rhombohedral LaAlO3(11-20) slab (R-3c, #167), 5.4 Å film by PBEsol → ionisation energy 5.87 eV
CoNiSn4 (P4/mmm, #123), point defect Ag_Ni, 1 in 4 by PBEsol → lattice constant a 4.391 Å, length of lattice vector c 6.201 Å, average distance from the dopant site to its 8 nearest neighbors 2.802 Å, change in cell volume per atom 3.139 %
ScAlO3 (R3c) by rigid-ion Morse (force field) → Hill shear modulus 106.2 GPa, Young's modulus E in the Hill approximation 272.9 GPa, elastic stiffness constant C11 408.3 GPa, elastic stiffness constant C12 170.7 GPa, elastic stiffness constant C13 119.5 GPa, elastic stiffness constant C33 302.5 GPa [lab value: ScAlO3 (perovskite, Pnma): shear modulus 140 GPa (isotropic aggregate)]
MoSSe (Imm2, #44), two-dimensional (2D) nanosheet, 1 layer by SCAN → hole eff. mass (directional harmonic avg.) 0.596 m_0